| crystal | symmetry | case | functional | electronic DOS in a window of about ±0.4 eV centered on the Fermi energy [states/eV per atom] | degree of spin polarisation around EF [%] | net spin magnetisation per cell [μ_B] | highest spin moment of any atom [μ_B] |
|---|---|---|---|---|---|---|---|
| YMn2B2 | I4/mmm | Ga substituting for B, 1 in 10 | r2SCAN+rVV10 | 0.472 | -18.76 | 21.32 | 2.352 |